A Sn–Nb defect pair (Sn_Hf–Nb_Hf) in monoclinic HfO2 (charge -2, spin 1/2, about C1 symmetry, nucleus: Hf with 7 O at 2.04 to 2.25 Å, 3.54 Å from the atom with the most spin) was studied in r2SCAN on HSE06 geometries (remark: hardly checked against measurements for such a metal; the isotropic part lacks core polarization), where its A_iso(¹⁷⁷Hf) equals 5.74 MHz and its dipolar ¹⁷⁷Hf hyperfine coupling constant T (A∥ = a_iso + 2T) equals 0.25 MHz.
Within r2SCAN ΔSCF, a Nb–N defect pair (Nb_Zr–N_O) in m-ZrO2 (charge 0, on the O site with 4 Zr at 2.15 to 2.27 Å, atom: Nb with 1 N at 1.95 Å and 6 O at 1.97 to 2.26 Å, part of the defect) (remark: such values missed their lab check, which had only other elements) is found to have a Nb 3d XPS chemical shift vs. Nb on the Zr site (q = +1) of -0.92 eV, an initial-state contribution to the Nb 3d core-level shift relative to substitutional Nb on the Zr site in charge state +1 of -0.80 eV and a final-state screening term in ΔEB(Nb 3d) relative to Nb_Zr(q = +1) of -0.12 eV.
heavily I-doped In2O3 (Ia-3) with 2.08% substitution on the O sublattice (9.5×10²⁰ cm⁻³) (periodic array of neutral dopants, at the undoped r2SCAN lattice, no spin-orbit coupling) was studied in TASK on r2SCAN geometries (remark: not checked against measurements), where its computed first moment of the second-lowest in-gap impurity band, measured from the VBM equals 0.63 eV, its computed E − EV at the bottom of the second-lowest in-gap impurity band equals 0.61 eV, its computed top of the second-lowest impurity band in the gap above the valence band edge equals 0.65 eV, its occupation of the second in-gap impurity band counted up from the lowest equals 100 %, its I projection of the second impurity band up from the bottom of the gap equals 23 % and its projection onto I's neighbours of the second-lowest in-gap impurity band equals 4 %.
Within r2SCAN+rVV10, wz-AlN with Hf and compensating vacancies on 6.25% and 2.08% of the cation lattice sites, respectively ((0001) film at +2% biaxial strain, one quasi-random Al44Hf3N48 cell, uniform polarization reversal through the layered hexagonal structure) is found to have a volume per cation at the transition state of 19.39 Å3, a c/a (TS) of 1.365 and a computed E_gap (at the transition state) of 3.22 eV.
Within DFT (r2SCAN), an O atom (bonded to 3 In; to 4 In without the defect; 2.79 Å from the defect) at an O vacancy holding one H (charge +1; as H on metal; the missing O was bonded to 4 In; nearest metals In at 2.0 Å, In at 2.3 Å, In at 2.5 Å, In at 2.9 Å and Zn at 3.4 Å) in amorphous indium-zinc oxide (5:1 In:Zn) (remark: such values missed their lab check; a learned potential made the glass; the sign means little, as η is near 1) is found to have an oxygen-17 quadrupolar coupling C_Q of 4.19 MHz and an asymmetry parameter of the nuclear quadrupole interaction of 0.95.
Within r2SCAN on HSE06 geometries, a Zn–C defect pair (Zn_Al–C_O) in α-Al2O3 [R-3c] (charge -1, spin 1, about C1 symmetry, nucleus: O with 3 Al at 1.82 to 1.93 Å and 1 Zn at 1.96 Å, 2.88 Å from the atom with the most spin) (remark: in a test radical the isotropic part was over 25% off the all-electron value) is found to have a Fermi contact hyperfine coupling a_iso of ¹⁷O of -15.7 MHz and an electron–nuclear dipolar coupling constant T for ¹⁷O (A∥ = A_iso + 2T) of -3.18 MHz.
Within r2SCAN on HSE06 geometries, a H–Al defect pair (H_i–Al_Y) in cubic Y2O3 [Ia-3] (charge 0, spin 1/2, on the Y site with 6 O at a mean 2.28 Å, about C1 symmetry, nucleus: Al with 4 O at 1.85 to 1.89 Å, part of the defect, 4.0 Å from the atom with the most spin) (remark: this charge is never the stable one) is found to have a quadrupole coupling constant CQ(²⁷Al) of -3.24 MHz and a Voronoi spin population of the atom of 0.000 electrons.
magnesium cluster (n = 3) on a bare RuO2(110) substrate (unreacted with the surface) was studied in RPBE (remark: the same calculation in r2SCAN+rVV10 missed its lab check; rests on an intact structure that is metastable against reacting with the surface; the slab's magnetism may be an artefact), where its E(heaped or upright) − E(flat-lying) equals 1.74 eV.
Within DFT-LDA, polar o-ZrO2 co-doped on the cation sublattice with Mg (6.25%) and Nb (12.5%) (stress-free, one quasi-random Zr26Nb4Mg2O64 cell) (remark: not checked against measurements) is found to have a computed E_gap (counting any defect levels) of 2.95 eV.
Si grain boundary diffusion along the Σ9 (221)[1-10] symmetric tilt boundary in fcc Ir was studied in RPBE (remark: the same calculation in r2SCAN missed its lab check), where its activation energy for diffusion along [1-10] (including any defect formation energy) equals 0.88 eV, its activation energy for diffusion along [11-4] (including any defect formation energy) equals 2.68 eV, its minimum activation energy over directions, referenced to bulk diffusion equals -2.10 eV and its activation enthalpy of s·δ·Dgb relative to volume diffusion, lowest-energy direction equals -2.77 eV.
nitrogen on the oxygen site near the Al2O3/Al0.25Ga0.75N(0001) interface (1.1 Å into the amorphous Al2O3 from interface 2, the N face, (000-1), of Al0.25Ga0.75N against Al2O3, at a site bonded to 3 Al) was studied in hybrid DFT (HSE06) (remark: one site in one model; this method missed its lab check), where its isotropic part of the 14N hyperfine tensor at the atom with the largest spin, charge state 0 equals 26.6 MHz.
A Cl atom (bonded to Hf; Cl-Hf 2.33 Å) of intact adsorbed HfCl4 on wurtzite ZnO(10-10) fluorinated to 11.9 F/nm² (coverage 0.75 per nm²) was studied in r2SCAN ΔSCF on r2SCAN+rVV10 geometries (remark: not checked against measurements; the surface is metastable, as it has a lower form; at best metastable, as a reacted form is lower; a bond of the surface opens), where its Cl 2p3/2 binding energy minus that of Cl bonded to Hf in gaseous HfCl4 equals -1.16 eV, its initial-state component of the Cl 2p3/2 binding energy shift with respect to Cl bound to Hf in gaseous HfCl4 equals -0.05 eV and its screening contribution to the Cl 2p3/2 binding energy shift with respect to Cl bound to Hf in gaseous HfCl4 equals -1.11 eV.
Within hybrid DFT (HSE06), a Li–C defect pair (Li_Ga–C_O) in β-Ga2O3 (charge +1, spin 1/2, on the Ga site with 6 O at a mean 2.00 Å and the O site with 4 Ga at a mean 2.01 Å, about Cs symmetry, nucleus: Ga with 4 O at 1.82 to 1.90 Å, 2.94 Å from the atom with the most spin, mean of 2 alike) (remark: this charge is never the stable one; the isotropic part lacks core polarization) is found to have a smallest-magnitude principal value of the ⁶⁹Ga hyperfine tensor of 125 MHz, a ⁶⁹Ga principal hyperfine coupling constant (second largest in magnitude) of 126 MHz and a largest-magnitude principal value of the ⁶⁹Ga hyperfine tensor of 145 MHz.
Within optB88-vdW on rev-vdW-DF2 geometries, an ordered monolayer of the phosphonic acid C10H6F17O3P (R-PO(OH)2 → RPO3H* + ½ H2, R = 1H,1H,2H,2H-perfluorodecyl) on pristine (0001) facet of Re (2.54 molecules per nm², 1 per cell) (remark: not checked against measurements) is found to have a reaction energy per molecule relative to the uncoated surface and gas-phase molecules (negative = favorable) of -3.17 eV.
Within r2SCAN+rVV10, the reaction Pb(CO)* + 2 F* → Pb vacancy + PbF2(CO)(g) at a top Pb atom (originally bonded to 7 F) on β-PbF2 (111) surface (1.35 nm² cell) (remark: not checked against measurements; a state may be metastable; the vacancy's form may be peculiar to r2SCAN+rVV10) is found to have an etch product desorption energy of 1.53 eV.
Within ωB97M-V/SMD//B3LYP-D4, the HF-assisted H2O2 oxidation of the Si-Si bond of the Si model cluster SiH2(OH)-SiH3 in aqueous solution (3 further explicit waters, etchant at 1 mol/L, its parts already together, multistep oxidation) (remark: this method missed its lab check) is found to have a ΔE_elec of the reactant complex vs. separated reactants of -32.0 kJ mol⁻¹, an E_elec rel. to isolated reactants (TS1, Si-O formation, 5 × H transfer) of 20.1 kJ mol⁻¹, an electronic energy of INT (adduct) relative to infinitely separated reactants of -10.1 kJ mol⁻¹, an electronic energy of the second transition state relative to the separated reactants (Si-O forms, Si-Si breaks, O-O breaks and 2 H transfers) of 52.2 kJ/mol and an electronic energy ΔE of the product complex referenced to the free reactants of -573.7 kJ mol⁻¹.
A Zn atom (bonded to 5 O at 1.93 to 2.24 Å) in amorphous indium-zinc oxide (2:1 In:Zn) (defect-free, quenched sample 7) was studied in LAK on r2SCAN geometries (remark: such values missed their lab check; a learned potential made the glass), where its QCC C_Q for Zn-67 equals -22.1 MHz.
A substitutional Pt impurity (Pt_Ge) in Ge (at the measured lattice, charge -1, spin 1/2, about Cs symmetry, nucleus: Pt with 4 Ge at 2.37 to 2.39 Å, part of the defect and with the most spin) was studied in hybrid DFT (HSE06) (remark: transition-metal guests' couplings missed their lab check; sensitive to the k-mesh; much of the isotropic part may be the PAW potential's error; rough, as it's sensitive to the k-mesh; the orbital term is left out, and may be large), where its isotropic ¹⁹⁵Pt hyperfine coupling constant A_iso equals -249 MHz.
interstitial In near the a-Al2O3/a-InGa3Zn2O8 interface (2.8 Å into the amorphous InGa3Zn2O8 from interface 1, bonded to 6 O at charge +3, bonded to 1 Ga + 3 O at charge +1) was studied in hybrid DFT (HSE06) (remark: one site in one model; a metastable level; the glass itself may hold the carrier; this method missed its lab check; includes rebonding), where its vertical defect level above the valence band edge of amorphous InGa3Zn2O8, charge state +1 to +2 equals 1.26 eV, its lattice relaxation energy following the vertical +1 → +2 transition equals 1.27 eV and its ΔQ between the relaxed geometries of charge states +2 and +1 equals 12.7 amu^½ Å.
An O atom (neighbours In at 1.99 Å (which has 4 O), In at 2.02 Å (5 O), Ga at 2.05 Å (5 O); 2.85 Å from the defect) at an O vacancy (charge +2; the missing O was bonded to 1 In and 2 Ga; nearest metals Ga at 2.4 Å, In at 2.5 Å, Ga at 2.5 Å, In at 3.1 Å and Ga at 3.6 Å) in amorphous indium-gallium oxide (1:2 In:Ga) was studied in LAK on r2SCAN geometries (remark: such values missed their lab check; a learned potential made the glass; includes a lasting rearrangement of the glass), where its oxygen-17 quadrupolar coupling C_Q equals 4.83 MHz and its asymmetry parameter of the nuclear quadrupole interaction equals 0.59.
Si3H8* dissociation to SiH3SiHSiH3* + H* on the Co/Si termination of CoSi(100), EtCp-precovered at 1.9 nm⁻² (1.56 nm² cell) was studied in rev-vdW-DF2 (remark: this method missed its lab check on clean surfaces' barriers; the barrier may be too high, as the path starts above the reactants' lowest state), where its reverse barrier referenced to the products adsorbed separately equals 0.95 eV and its Ea,app (from the gas-phase reactant) equals -2.37 eV.
The band of the Si-O stretch of OH bonded to Si (mixed with the Si-O stretch of O bonded to Ru and Si; the higher in wavenumber of 2 such; one mode per cell) at the reacting site after the step O-H* + O-Ru(EtCp)* → (O)2Ru* + EtCpH (earlier: Ru(EtCp)(dmpd) binds at O-H and loses dmpd as Hdmpd; dmpd = 2,4-dimethylpentadienyl) on OH-terminated amorphous SiO2 (4.1 OH nm⁻²) (1.5 nm² cell) was studied in DFT (PBEsol) (remark: one small patch, and a learned potential made the glass; the product may have lower forms), where its mean internuclear distance r of the bonds taking part in the stretch equals 1.618 Å.
the reactant complex of the gas-phase protolysis HfCl3F + HF → HfCl2F2 + HCl (singlet) was studied in PW6B95-D3(BJ)//ωB97X-D3(BJ) (remark: not checked against measurements), where its H(298 K) − ΣH(free reactants, 298 K) equals -28.8 kJ mol⁻¹.
Within HSE06 ΔSCF, an O atom (bonded to 2 Si at 1.64 to 1.68 Å with an angle of 140°; 5.8 Å from the defect's centre; 0.1 Å into the Si from the Si/SiO2 interface at the channel's upper face) at interstitial H (charge -1; 1.4 Å into the amorphous SiO2 from the Si/SiO2 interface at the channel's upper face) in a stack of film of HfO2 on SiO2-covered Si(001) (remark: atoms' shifts narrowly missed their lab check; one small model of the interface; includes this model's interface dipole) is found to have an O 1s core-level shift relative to the mean binding energy inside the defect-free amorphous SiO2 on the channel's upper face of -1.42 eV.